1. cubic CuInIrTi (F-43m, cubic): PBEsol electronic density of states near the Fermi level (within about 0.2 eV) 0.855 states/eV per atom, average electron speed at the Fermi level 2.849 10⁵ m/s, Hill shear modulus 32.61 GPa, polycrystalline Young's modulus (Hill) 92.24 GPa, elastic stiffness constant C11 192.5 GPa, elastic stiffness constant C12 173.2 GPa
2. Pd5PbAs (P4/mmm), -0.8% biaxial strain in the (001) plane: r2SCAN (remark: doubtful) electronic density of states near the Fermi level (within about 0.2 eV) 0.402 states/eV per atom, energy difference ΔE with respect to the unstrained lattice 1.161 meV per atom